Computed values

tetragonal CuPZr$_{4}$ (P4/mcc), compare: mixture / PBEsol / PBEsol band gap: 0.00 eV
tetragonal Ga$_{2}$Mg$_{3}$O$_{6}$ (I4/mmm) / r2SCAN / volume per atom: 10.7 Å³ per atom
LaPd2Si2 (I4/mmm), (103) surface / the study of adsorption in HSE06 (starting from r2SCAN's structures) / energy of hydrogen adsorption with the Heyd–Scuseria–Ernzerhof (HSE06) functional: -0.572 eV / CO adsorption energy (HSE06): -1.16 eV / HSE06-calculated ΔE_H* − ΔE_CO*: 0.58 eV
orthorhombic CaKNb$_{2}$O$_{6}$(130) surface (Cmmm) / r2SCAN+rVV10 / surface energy σ: 1.33 J m⁻²
triclinic Mg$_{4}$O$_{16}$Ti$_{5}$Zr (P1) / r2SCAN / total magnetic moment per atom: 0.00 μB/atom
tetragonal Co$_{5}$FeGa$_{2}$ (I4/mmm) / r2SCAN / lowest antisite pair formation energy: -0.39 eV
monoclinic Cs$_{2}$HIS (P2$_{1}$/m) / r2SCAN+rVV10 / volume per atom: 34.2 Å³ per atom
monoclinic MgPb$_{11}$Sn$_{4}$Te$_{16}$ (Cm) / HSEsol / volume per atom: 32.4 Å³ per atom
monoclinic Na$_{2}$O$_{6}$TiU (P2$_{1}$/c) / HSEsol / ΔE$_{f}$: -2.91 eV/atom
ilmenite-type MgO$_{3}$Sn / HSE06's gap, shifted by Allen-Heine-Cardona theory (r2SCAN) and a learned potential's expansion (of a structure that only it relaxed) / band gap at 300 K using r2SCAN phonons: 3.85 eV
L12 AuCu$_{3}$(111) surface / r2SCAN / H$_{2}$O adsorption energy ΔE$_{ads}$ in the molecular state from r2SCAN: -0.31 eV
BiSc7In8Se16 (C2/m), (001) surface / r2SCAN / surface energy σ: 0.10 J m⁻²
orthorhombic ordered In$_{0.5}$Ga$_{0.5}$N (Pna2$_{1}$) / r2SCAN, harmonic / lowest Γ-point optical phonon frequency (r2SCAN, negative if imaginary): 102 1/cm / highest optical phonon frequency at the Gamma point calculated with r2SCAN without LO/TO splitting: 666 1/cm / minimum r2SCAN phonon frequency at cell-doubling zone-boundary points (negative if imaginary): 77 1/cm / frequency of the most unstable phonon mode from r2SCAN (negative, or 0 if all modes are stable): 0 1/cm / upper limit of the r2SCAN phonon spectrum: 681 1/cm / average phonon frequency (r2SCAN): 375 1/cm
monoclinic Ca$_{5}$O$_{6}$Zn (C2/m) / r2SCAN+rVV10 / ρ$_{calc}$: 3.87 g/cm³ / energy relative to competing phases: 54 meV atom⁻¹ / crystal binding energy relative to isolated atoms: 5.44 eV/atom
orthorhombic In$_{2}$O$_{5}$Sn (Pnma), copper interstitial / r2SCAN, against HSE06's band edges / distance of the deepest charge transition level from the closer band edge: 0.89 eV
tetragonal AlNi$_{3}$Pt$_{4}$ (I4/mmm) / r2SCAN / maximum on-site magnetic moment: 0.95 μB / magnetic polarization J: 0.36 T / Fermi-level spin polarization magnitude: 58 % / energy gain of the FM state over the most stable alternative spin configuration: 7 meV per magnetic atom
cubic Rh$_{7}$Sb$_{6}$Y$_{4}$ (Im-3m) / r2SCAN / calculated electronic band gap: 0.00 eV
monoclinic Bi$_{3}$La$_{2}$Sb$_{3}$Sr$_{6}$ (C2) / r2SCAN / ΔE$_{f}$: -1.27 eV/atom
tetragonal BiIn$_{3}$Te$_{2}$(110) surface (I4/mmm) / the study of adsorption in HSE06 (starting from r2SCAN+rVV10's structures) / CO adsorption energy (HSE06): 0.00 eV
monoclinic ordered Hf$_{1.5}$Zr$_{0.5}$N (Pm) / r2SCAN / ρ$_{calc}$: 11.69 g/cm³ / energy relative to competing phases: 5 meV atom⁻¹ / crystal binding energy relative to isolated atoms: 7.13 eV/atom / DOS(E$_{F}$): 0.40 per eV per atom
monoclinic AsBePSi(010) surface (Cc) / r2SCAN+rVV10 / surface energy σ: 1.24 J m⁻²
rhombohedral Al$_{2}$MgSe$_{4}$(0001) surface (R-3m) / r2SCAN+rVV10 / surface energy σ: 0.12 J m⁻²
hexagonal Ag$_{3}$Au$_{3}$In (P6$_{3}$/m) / r2SCAN (remark: with spin-orbit coupling) / energy relative to competing phases: 51 meV atom⁻¹
cubic IrNiSi(111) surface (F-43m), sites: 1 / RPA, on RPBE's structures / RPA adsorption energy of H: -0.42 eV / RPA adsorption energy of CO: -1.41 eV / RPA adsorption energy of H relative to that of CO: 0.99 eV